1. NaLaHfZrO6 in I-4: MACE-MPA-0 (machine-learned potential) volume 13.7 Å³/atom